## (11-20) ordered Sc2In0.5Al0.5 surface (P-6m2), 9.8 Å thick
r2SCAN meta-GGA results
surface energy per unit area: 1.27 J m⁻²